CHC(O)CC(C)O(a) → CC(O)CC(C)O(a) + H(a) on the Mo(321) facet by harmonic transition-state theory on optB88-vdW//rev-vdW-DF2 (remark: the same calculation in rev-vdW-DF2 missed its lab check on barriers) → log10 of the forward rate constant in s⁻¹ (200 °C) 4.1, log10 of the forward rate constant in s⁻¹ (300 °C) 5.7, log10 of the forward rate constant in s⁻¹ (400 °C) 6.8, log10 of the backward rate constant in s⁻¹ (300 °C, per site at unit coverages) 5.1
reaction RhCp(CO)* → Rh(Cp)* + CO* on Rh(211) by harmonic transition-state theory on optB88-vdW//rev-vdW-DF2 (remark: the same calculation in rev-vdW-DF2 missed its lab check on barriers) → log10 of the forward rate constant in s⁻¹ (200 °C) 9.3, log10 of the forward rate constant in s⁻¹ (300 °C) 9.9, log10 of the forward rate constant in s⁻¹ (400 °C) 10.4, log10 of the backward rate constant in s⁻¹ (300 °C, per site at unit coverages) 8.3
dissociation of adsorbed Ru(CH2CCH2) into Ru* and CH2CCH2* on Ru(0001) by harmonic transition-state theory on rev-vdW-DF2 (remark: this method missed its lab check on barriers) → log10 of the forward rate constant in s⁻¹ (200 °C) 10.4, log10 of the forward rate constant in s⁻¹ (300 °C) 10.9, log10 of the forward rate constant in s⁻¹ (400 °C) 11.3, log10 of the backward rate constant in s⁻¹ (300 °C, per site at unit coverages) 10.0
elementary step SiCl3CH3* → CH3* + SiCl3* over the Si termination of C49-TiSi2(021) indexed with a < c < b by harmonic transition-state theory on rev-vdW-DF2 (remark: this method missed its lab check on barriers) → log10 of the forward rate constant in s⁻¹ (200 °C) -5.7, log10 of the forward rate constant in s⁻¹ (300 °C) -2.6, log10 of the forward rate constant in s⁻¹ (400 °C) -0.4, log10 of the backward rate constant in s⁻¹ (300 °C, per site at unit coverages) -8.3, log10 of the reaction probability per collision from the gas (300 °C) -15.7